Simulation summary

Calculations on Al on Zr's site next to Ca on Zr's site in monoclinic ZrO2 (P21/c) with DFT (r2SCAN) (remark: the host may rearrange around Al_Zr–Ca_Zr(-1)) yield a transition level above valence band (-1/-3) of 1.11 eV. Calculations on the (011) surface of Ga3AlO6 (P-1) (ending in Ga over O) with DFT (r2SCAN) yield a filled surface states above valence top of 0.44 eV and a tensile surface stress averaged over directions of -2.4 N/m. With DFT (r2SCAN), we obtain for the (100) surface of cubic BP (terminated by a half layer of P, with B beneath) a work function of 5.42 eV. With RPA+ on HSE06's orbitals, we obtain for boron interstitial migration in α-quartz GeO2 (q=+1) (remark: this method missed its lab check) a migration barrier (in all three dimensions) of 2.96 eV.